First-principles data

| crystal | space group | system | method | remark | result | measured |
|---|---|---|---|---|---|---|
| monoclinic intermetallic ScPdIn<sub>2</sub> | C2/m | (110) slab, 11.2 Å slab | vdW-DF2 | doubtful: it includes the strain energy of another functional's geometry | surface formation energy 0.7 J/m² | - |
| trigonal HgZnSeTe | P3m1 | (11-20) slab, 10.7 Å slab | MS1 | - | VBM depth below vacuum 5.2 eV | - |
| monoclinic Bi<sub>3</sub>Te<sub>2</sub>Se<sub>2</sub> | C2/m | - | r2SCAN meta-GGA | - | theoretical bandgap 0.0 eV | - |
| triclinic hafnium titanium nitride Hf<sub>2</sub>Ti<sub>2</sub>N<sub>3</sub> | P-1 | - | HSE06 hybrid DFT | - | DOS within ~0.4 eV of E<sub>F</sub> 0.333 states/eV per atom | - |
| tetragonal lanthanum yttrium rhodium antimonide La<sub>2</sub>YRh<sub>4</sub>Sb<sub>3</sub> | P-4m2 | Rh<sub>Sb</sub>[0] defect (5-fold site), supercell size: 30 atoms | HSE06 hybrid DFT | - | DOS within ~0.4 eV of E<sub>F</sub> 0.481 states/eV per atom | - |
| tetragonal barium ruthenium iridium germanide BaRuIrGe<sub>2</sub> | I-4m2 | (100) slab, 4.3 Å slab | r2SCAN+SOC | - | electron work function 4.0 eV | - |
| rhombohedral silver vanadium fluoride AgVF<sub>6</sub> | R-3 | Hg<sub>Ag</sub> defect, 1 in every 4 substituted | LDA+U | - | total spin magnetic moment of the cell 1 Bohr magnetons; largest local magnetic moment (spin contribution) 0.473 Bohr magnetons | - |
| tetragonal BP | P4<sub>2</sub>/mnm | - | PBEsol+D3 | doubtful: it includes the strain energy of another functional's geometry | ΔE<sub>f</sub> -0.3 eV per atom | BP (cubic, F-43m): formation enthalpy = -27.6 kcal/mol (298 K) |